DFT results

At the r²SCAN on r²SCAN+rVV10 geometries level, a surface O atom (bonded to Hf, and to N of the adsorbate; 0.4 Å above the adsorbate-free surface's top heavy atom; one of 2 alike) beside reacted NF3 (split into N (on O) and 3 × F (on Hf)) on bare (001) surface of monoclinic HfO2 (surface coverage 0.95 nm⁻²) (remark: the surface is metastable, as it has a lower form; other products may be lower) shows a Bader charge of O (ground state) of -0.76 e and a range of the initial-state O 1s shifts over the like atoms (highest less lowest) of 0.33 eV.